Formula	Space group	System	Theory	Remark	Substitution energy [eV]
Cd4SeTe3	P3m1	S substituting for Te (site 1 of 3), 1 in 12	GGA-PBE	-	-0.24
La2Sb2TeS	P4/nmm	Se substituting for S, 1 in 4	GGA-PBE	doubtful	0.23
ordered Zr0.75Ti0.25Si	#6	indium substitutional on silicon (In_Si) (site 2 of 4), 1/16 substitution	GGA-PBEsol	-	1.98
NbSSe	#187	molybdenum substitutional on niobium (Mo_Nb) (next to 6 S), 1/8 substitution	r²SCAN	doubtful: it includes the strain energy of another functional's geometry	0.76
ordered Ga0.5Al0.5P0.5Sb0.5	#160	germanium substitutional on phosphorus (Ge_P), 1/7 substitution	GGA-PBE	doubtful: it includes the strain energy of another functional's geometry	0.83
GeSb2Se4	#160	indium substitutional on germanium (In_Ge), 1/4 substitution	rev-vdW-DF2	doubtful	-0.33
half-Heusler HfNiSn	F-43m	Sb substituting for Sn, 1 in 8	PET-OMat-S (machine-learned potential)	-	-0.14
ordered Sc0.75In0.25N	#139	mercury substitutional on indium (Hg_In), 1/4 substitution	GGA-PBE	-	2.99
SnSi2Ge3	#156	antimony substitutional on germanium (Sb_Ge) (next to 1 Ge and 3 Sn), 1/12 substitution	AM05	doubtful: it includes the strain energy of another functional's geometry	0.70
HfTaNbC3	P-3m1	Zr substituting for Hf, 1 in 6	SCAN	doubtful: it includes the strain energy of another functional's geometry	0.20
ordered Ga0.5Al0.5N	#156	zinc substitutional on gallium (Zn_Ga) (site 2 of 2), 1/8 substitution	RPBE	doubtful: it includes the strain energy of another functional's geometry	1.98
bixbyite gallium(III) oxide	-	hydrogen substitutional on oxygen (H_O), 1/24 substitution	SevenNet-l3i5 (machine-learned potential)	-	4.23
rock-salt CsCl	Fm-3m	Ba substituting for Cs, 1 in 16	GGA-PBEsol	-	0.66
ordered LaSe0.75S0.25	#221	nitrogen substitutional on sulfur (N_S), 1/4 substitution	MACE-MPA-0 (machine-learned potential)	-	2.18
TiAsCl	#156	scandium substitutional on titanium (Sc_Ti), (0001)-oriented, in-plane biaxial strain of -1%, 1 of 9 sites doped	PBE+D3(BJ)	-	-0.65
CuPt-ordered Ga2AsSb	R3m	Hg substituting for Ga (next to 3 As and 1 Sb), 1 in 14	r²SCAN	-	1.03